Simulation summary

## amorphous oxide with a metal composition of In:Ga:Zn = 2:2:1, In atom (bonded to 6 O at 2.09 to 2.30 Å), melt-quench model no. 8, without defects
r²SCAN results
remark: such values missed their lab check, which had only other elements; a learned potential made the glass
¹¹⁵In nuclear quadrupole coupling constant (C_Q): -193 MHz
η (EFG): 0.17

## clean (100) surface of TiN, reaction RuCp2 → C10H9Ru* + H* (by C-H scission, with the H going to the surface's N; RuCp2 = bis(cyclopentadienyl)ruthenium) at a full inhibitor layer of aniline (bound by aniline → C6H6N* + ½ H2; 4.5 per nm²), 1.78 nm² periodic slab model
rev-vdW-DF2//r2SCAN+rVV10 results
remark: not checked against measurements; from a constrained structure, not a true saddle; its electronic state is in doubt
reaction barrier from the adsorbed state: 4.92 eV